HSE06 predicts that the (001) surface plane of Ir2 Ni8 Zn1 (space group C2/m) (10.9 Å thick) (remark: doubtful: it includes the strain energy of another functional's geometry) has a surface energy of 0.84 J/m².
HISS predicts that the (100) surface of Ta2WSi2 (space group P4/mbm) (13.1 Å film) (remark: doubtful: it includes the strain energy of another functional's geometry) has a surface energy of 2.69 J/m².